amorphous InGaZnO4 of low density (5.53 g/cm³), Zn atom (bonded to 4 O; 3.98 Å from the defect) at an O vacancy holding two H (charge 0; as two H on metals; the missing O was bonded to 2 In and 1 Zn; nearest metals In at 2.0 Å, Zn at 2.1 Å, In at 2.1 Å, Zn at 3.6 Å and Zn at 3.6 Å) by r2SCAN meta-GGA (remark: not checked against measurements; a learned potential made the glass; with the core hole its sign may differ) => initial-state Zn 1s binding-energy shift (relative to its element's mean in the defect-free film) 0.20 eV, initial-state Zn 1s binding-energy shift (relative to the same atom without the defect) 0.02 eV
trimethylsilylated amorphous SiO2 (2.1 OSiMe3 nm⁻², 2.1 OH nm⁻²), band of the antisymmetric Si-O stretch of O bonded to two Si (the 2nd highest in wavenumber of 3 such; one mode per cell), 1.5 nm² cell by rev-vdW-DF2 (remark: not checked against measurements; one small patch, and a learned potential made the glass) => infrared intensity (per cell, field normal to the surface) 200 km/mol